Simulation summary

r2SCAN meta-GGA predicts that Sc₂IrIn (P4/mmm) has a bulk modulus of 100 GPa.
r2SCAN meta-GGA predicts that BaPd (Pnma) has a bulk modulus of 36 GPa.